Simulation summary

According to optB88-vdW, Nb4Ti4Ru4Al3Ga (space group P-43m) (remark: doubtful: it includes the strain energy of another functional's geometry) has an E_form of -0.35 eV per atom. According to r2SCAN, SnMgS2 (tin magnesium sulfide) (space group I-42d) has a harmonic average of the effective mass of holes over crystal directions of 0.725 m_0.